| Compound | Space group | System | Theory | Remark | Result |
|---|---|---|---|---|---|
| PtNiGeSi | P4mm | (110) surface, 9.5 Å film | PET-OMat-S (machine-learned potential) | - | surface energy γ 0.54 J/m2 |
| YRu3AlSi | P-6m2 | Lu incorporated on the Y sublattice (Lu_{Y}), 1 out of 6 | r²SCAN | - | density of states within about 0.4 eV of the Fermi energy 0.852 states/eV per atom |
| α-zirconium(0001) surface | P63/mmc | thickness t = 12.8 Å | WC | - | density of states within about 0.2 eV of the Fermi energy 1.246 states/eV per atom |
| Pt6NiIrSi8 | Cm | - | r²SCAN | - | E_form -0.69 eV atom⁻¹ |
| MgHg2Te3 | I-4m2 | - | GGA-PBEsol | doubtful: the gap is so narrow that the bands may be inverted | hole eff. mass (directional harmonic avg.) 0.064 m0 |
| magnesium tin nitride | P-6m2 | neutral Li in an interstitial position (Li_{i}), 32-atom host supercell, chemical potentials taken from the elemental phases | r²SCAN | doubtful: it includes the strain energy of another functional's geometry | formation energy E_f 0.00 eV |
| Nb4CN2(100) surface | I-4m2 | thickness t = 6.6 Å | GGA-PBEsol | - | surface energy γ 1.91 J/m2 |
| Mo2SSe3 | P2/m | 2D sheet, thickness of 2 layers | DFT-LDA | - | theoretical E_gap 1.00 eV |
| GaAl2As3(11-20) surface | P3m1 | thickness t = 6.0 Å | r2SCAN+D4 | - | ionization potential (IP) 5.48 eV |
| Sn3GeO8 | Immm | neutral O vacancy (V_{O}) (site 2 of 3), 24-atom host supercell, chemical potentials taken from the elemental phases | GGA-PBE | - | formation energy E_f 3.73 eV |
| PtPdSe2S2(010) surface | P21/c | thickness t = 8.3 Å | DFT-LDA | - | work function φ 5.45 eV |
| Ir4NiPd3Ge3Si5 | Pm | - | PET-OMat-S (machine-learned potential) | - | E_form -0.52 eV atom⁻¹ |